{"formula": "indium monophosphide", "case": "nitrogen at the phosphorus position next to oxygen at the phosphorus position, charge -1, C1 but nearly Cs symmetry, local vibrational mode: the 2nd highest of 5", "xc": "HSE06 at r2SCAN's lattice", "vibrational wavenumber in the harmonic approximation using a cell with 64 sites and a single k point [1/cm]": 471}
{"formula": "hafnium zirconate", "sg": "Pc, #7", "case": "sulfur at the oxygen position, O site, CN = 2 Hf + 1 Zr, ⟨d⟩ = 2.11 Å, M = 1 μB (q = +3) and 0 μB (q = +2), metastable geometry for q = +3", "xc": "r2SCAN", "remark": "one charge is never the lowest (negative U); one charge would lose its carrier to a band; the host also self-traps holes; from an extrapolated curve; such barriers missed their lab check, and real ones can be far lower", "ΔEb for hole capture, q = +2 (classical, from potential energy curves along the configuration coordinate) [eV]": 0.27, "Marcus-theory energy barrier to hole capture, initial charge +2 [eV]": 0.28}
{"formula": "the reaction Al(CH3)2Cl2* → Al(CH3)2Cl* + Cl* on Al/Cu-terminated θ-CuAl2(101)", "xc": "rev-vdW-DF2", "remark": "this method missed its lab check", "ETS − EIS, with the adsorbed reactant as initial state [eV]": 0.25}
{"formula": "GaAl7N8", "sg": "Cm, #8", "case": "niobium at the aluminum position, atomically ordered alloy, substitution at the 4b Wyckoff site, 4 neighbouring N atoms, average site–N distance 1.89 Å", "xc": "G0W0 from r2SCAN + r2SCAN relaxation energies", "remark": "less sure for a partly filled d or f shell; the host's gap may be too narrow; a doubtful quasiparticle; not converged with the cell's size; not checked against measurements", "(+/2+) level relative to the valence band maximum [eV]": 3.04}
{"formula": "Mo(CH3O)F5 + CH3OH → Mo(CH3O)2F4 + HF (gas-phase protonolysis)", "xc": "ωB97X-D3(BJ)", "ΔrS(298 K, 1 bar) [J/(mol K)]": -39.7, "change in zero-point energy on reaction [kJ mol⁻¹]": -4.1}
{"formula": "isolated Sn adatom at the B-type step (triangular microfacet) on Ru(0001)", "xc": "PBEsol", "remark": "the same calculation in r2SCAN+rVV10 missed its lab check on barriers", "energy barrier for adatom hops across the upper terrace [eV]": 0.128, "step-edge diffusion barrier (hopping along the step's foot) [eV]": 0.391, "activation energy for hopping down over the step edge, starting at the upper edge [eV]": 0.568, "additional step-edge barrier for hopping down, taken as descent saddle energy minus terrace saddle energy [eV]": 0.556, "exchange barrier for interlayer transport down the step, measured from the upper-edge site [eV]": 0.867, "ESB for descent by exchange (descent transition state relative to terrace transition state) [eV]": 0.855}
{"formula": "rhombohedral lithium metaniobate", "sg": "R3c, #161", "case": "silver at the niobium position", "xc": "HSE06", "ZPL of the conduction-band-to-defect transition (initial charge state -2) [eV]": 2.86, "lattice relaxation energy for electron capture by the -2 charge state [eV]": 1.06, "⟨ħω⟩ (e⁻ capture, initial q = -2) [meV]": 76, "lower bound to the Huang-Rhys S factor for electron capture at a centre in charge state -2": 13.9, "classical electron capture barrier for charge state -2 [eV]": 0.77, "Eem (radiative e⁻ capture, initial charge -2) [eV]": 1.80}
{"formula": "a bilayer of α-In2Se3-type Al2Se3 (fourfold side down) sliding from AbBcA BcCaB to AbBcA CaAbC stacking", "case": "sites lettered from the bottom, anions in capitals", "xc": "r2SCAN+rVV10", "remark": "not checked against measurements; rough, as the gap is nearly or fully closed; a change to the β form may be easier than sliding", "sliding barrier (out of AbBcA BcCaB stacking) [meV per unit cell]": 14.96, "sliding barrier per area (out of AbBcA BcCaB stacking) [meV/Å²]": 1.230, "sliding barrier (out of AbBcA CaAbC stacking) [meV per unit cell]": 12.07}
{"formula": "bare Rh(111) facet", "case": "reaction WCl4* → WCl3* + Cl* (further dissociation; following WCl5 → WCl4* + Cl*; the grafted W is bonded to four Rh of the surface), lateral cell area of 0.99 nm²", "xc": "transition-state theory on RPBE//r2SCAN+rVV10", "remark": "not checked against measurements; its electronic state is in doubt; r2SCAN+rVV10's magnetism here may be an artefact", "log10 of k in 1/s for the activated step at a temperature of 100 °C": 9.1, "log10 of k in 1/s for the activated step at a temperature of 200 °C": 9.9, "log10 of k in 1/s for the activated step at a temperature of 300 °C": 10.4, "log10 of k in 1/s for the activated step at a temperature of 400 °C": 10.7}
{"formula": "InAlP2", "sg": "P-4m2, #115", "case": "nickel at the indium position", "xc": "r2SCAN", "Q_Bader(Ni), q = -1 [e]": 0.50, "Q_Bader(Ni), q = -2 [e]": 0.31}
{"formula": "adsorbate-free β-Si3N4(10-10)", "case": "C atom (in C2H5Zn; bonded to 3 H and C) of reacted ZnEt2 (split into C2H5Zn (on N) and C2H5 (on Si)), θ = 0.76 nm⁻²", "xc": "r2SCAN ΔSCF on r2SCAN+rVV10 geometries", "remark": "not checked against measurements; other products may be lower", "ΔEB(C 1s) versus C bonded to 3 H and C in ZnEt2 vapour [eV]": -0.48, "initial-state part of the C 1s shift (relative to C bonded to 3 H and C in gaseous ZnEt2) [eV]": 0.53, "relaxation (final-state) contribution to the C 1s core-level shift relative to C bonded to 3 H and C in gaseous Zn(C2H5)2 [eV]": -1.01}
{"formula": "amorphous In-Ga oxide (In:Ga = 2:1)", "case": "O atom (bonded to 2 In and 1 Ga; to 2 In and 2 Ga without the defect; 3.00 Å from the defect) at two interstitial H from a split H2 (charge 0; as one H on metal and a hydroxyl; the metals nearest to either H are In at 1.8 Å, Ga at 2.6 Å, In at 2.7 Å, In at 2.7 Å and In at 2.8 Å)", "xc": "r2SCAN", "remark": "not checked against measurements; a learned potential made the glass; with the core hole its sign may differ", "initial-state O 1s binding energy relative to the average for oxygen in the defect-free film [eV]": 0.22, "initial-state O 1s core-level shift (CLS) from the same atom's binding energy in the pristine structure [eV]": 0.00}